Computed values

Crystal & Case & Method & Remark & Reaction energy for the conversion step [eV] \\
\hline
pristine Cu$_2$O(111) surface & reaction Cu* + MoF6(g) → [1 Mo in Cu's place, with 5 F adsorbed]* + CuF(g) at a top Cu atom (originally bonded to 1 O), 1.24 nm² cell & HSE06-D3(BJ)//r2SCAN+rVV10 & not checked against measurements; another spin state is close in energy; its electronic state is in doubt; the new atom lies far from the old one's site & 1.65 \\
bare bixbyite Y$_2$O$_3$(111) surface & reaction Y* + SiBr4(g) → [1 Si in Y's place, with 1 Br adsorbed]* + YBr3(g) at a top Y atom (originally bonded to 5 O), 1.94 nm² cell & ωB97M-V//r2SCAN+rVV10 & not checked against measurements & -2.51 \\